r2SCAN meta-GGA run on fluorite-type In2Au, (111) surface, In termination above Au finished: vertical relaxation of surface indium (negative towards the centre of the slab) = 0.03 Å
r2SCAN meta-GGA run on Ga2Pt3Ca (P6/mmm), (20-21) surface, half a layer of Ca termination above Ga finished: vertical relaxation of surface calcium (negative towards the centre of the slab) = -0.38 Å
r2SCAN meta-GGA run on Ir3Si2 (P-3m1), (0001) surface, Ir termination above Si finished: vertical relaxation of surface iridium (negative towards the centre of the slab) = -0.19 Å
r2SCAN meta-GGA run on face-centered cubic Co, (111) surface, Co termination above Co finished: vertical relaxation of surface cobalt (negative towards the centre of the slab) = -0.07 Å
r2SCAN+rVV10 run on AsTeSe4 (C2/m), (201) surface, ending in half a plane of Te over Se finished: vertical relaxation of surface tellurium (negative towards the centre of the slab) = -0.18 Å
r2SCAN meta-GGA run on V2Ca2BaO8 (R-3), (01-15) surface, O termination above O and O finished: vertical relaxation of surface oxygen (negative towards the centre of the slab) = -0.30 Å
r2SCAN+U run on 2H-CrCuO2, (10-10) surface, CuO2 termination above 2 Cr finished: vertical relaxation of surface oxygen (negative towards the centre of the slab) = -0.07 Å, vertical relaxation of surface copper (negative towards the centre of the slab) = -0.14 Å
r2SCAN meta-GGA run on CoCaBaN2 (C2/m), (010) surface, CoCaBaN2 termination above CoCaBaN2 finished: vertical relaxation of surface barium (negative towards the centre of the slab) = 0.12 Å, vertical relaxation of surface calcium (negative towards the centre of the slab) = -0.04 Å, vertical relaxation of surface cobalt (negative towards the centre of the slab) = -0.12 Å